Simulation summary

trigonal Si₇C₇F(0001) surface in P-3m1, trigonal was studied in HSE06, as a correction to r²SCAN+rVV10, where its HSE06 ionization potential equals 8.50 eV and its EA (HSE06) equals 6.27 eV.

The (001) surface of Rb3Li2SiAs3 in C2/m was studied in HSE06, as a correction to r²SCAN+rVV10, where its HSE06 ionization potential equals 1.74 eV and its electron affinity χ of the lowest-energy surface calculated with HSE06 equals -0.25 eV.

The (010) face of orthorhombic cesium silver fluoride (CsAgF₄) in Cmc2₁, orthorhombic was studied in HSE06, as a correction to r²SCAN, where its HSE06 ionization potential equals 9.21 eV and its EA (HSE06) equals 5.22 eV.

Within HSE06, as a correction to r²SCAN+rVV10, rhombohedral LiMg₁₀O₉(OH)F₂(0001) surface in R-3m, rhombohedral (against: CdTe) is found to have a HSE06 ionization potential of 9.20 eV and an EA (HSE06) of 2.79 eV.

Within HSE06, as a correction to r²SCAN+rVV10, the (01-12) face of rhombohedral zinc manganese fluoride (ZnMnF₆) in R-3, rhombohedral is found to have a HSE06 ionization potential of 11.45 eV and an electron affinity χ of the lowest-energy surface calculated with HSE06 of 6.55 eV.

Within HSE06, as a correction to r²SCAN+rVV10, the (010) face of orthorhombic lead titanium oxide (PbTiO₄) in Cmmm, orthorhombic (remark: the crystal distorts in a learned potential) is found to have a HSE06 ionization potential of 8.26 eV and an electron affinity χ of the lowest-energy surface calculated with HSE06 of 5.90 eV.

The (0001) surface of Ga3W2S7 in P-6 (against: water) was studied in HSE06, as a correction to r²SCAN+rVV10, where its HSE06 ionization potential equals 5.70 eV and its EA (HSE06) equals 3.71 eV.

The (010) face of orthorhombic cesium copper vanadium sulfide (CsCu₂VS₄) in Ama2, orthorhombic was studied in HSE06, as a correction to r²SCAN+rVV10, where its HSE06 ionization potential equals 4.62 eV and its electron affinity χ of the lowest-energy surface calculated with HSE06 equals 2.46 eV.

The (010) surface of AgGaS2 in Pna21 was studied in HSE06, as a correction to r²SCAN+rVV10, where its HSE06 ionization potential equals 6.58 eV and its electron affinity χ of the lowest-energy surface calculated with HSE06 equals 4.09 eV.

Within HSE06, as a correction to r²SCAN+rVV10, monoclinic V₂O₅·3H₂O(001) surface in C2, monoclinic is found to have a HSE06 ionization potential of 10.32 eV.

The (001) face of monoclinic copper hafnium fluoride (CuHfF₇) in P2₁, monoclinic was studied in HSE06, as a correction to r²SCAN+rVV10, where its HSE06 ionization potential equals 12.31 eV and its electron affinity χ of the lowest-energy surface calculated with HSE06 equals 8.72 eV.

tetragonal Cs₂MgGeS₄(100) surface in P4₂/nnm, tetragonal was studied in HSE06, as a correction to r²SCAN+rVV10, where its HSE06 ionization potential equals 4.73 eV and its electron affinity χ of the lowest-energy surface calculated with HSE06 equals 2.13 eV.

Within HSE06, as a correction to r²SCAN+rVV10, the (001) surface of Mg3Si4O10(O2) in P-1 is found to have a HSE06 ionization potential of 8.82 eV and an electron affinity χ of the lowest-energy surface calculated with HSE06 of 3.18 eV.

monoclinic CsRbCu₂TiSnO₆(001) surface in P2₁/m, monoclinic was studied in HSE06, as a correction to r²SCAN+rVV10, where its HSE06 ionization potential equals 3.17 eV and its electron affinity χ of the lowest-energy surface calculated with HSE06 equals 0.65 eV.

Within HSE06, as a correction to r²SCAN+rVV10, monoclinic Hg₃(BF₄)₂F₄(100) surface in C2/c, monoclinic (remark: a learned potential puts a cut that couldn't be used 0.07 J/m² lower) is found to have a HSE06 ionization potential of 9.47 eV and an electron affinity χ of the lowest-energy surface calculated with HSE06 of 5.79 eV.

Within HSE06, as a correction to r²SCAN+U+rVV10, the (001) face of monoclinic tungsten rhenium oxide (W₂Re₂O₁₃) in C2, monoclinic is found to have a HSE06 ionization potential of 9.64 eV and an electron affinity χ of the lowest-energy surface calculated with HSE06 of 5.77 eV.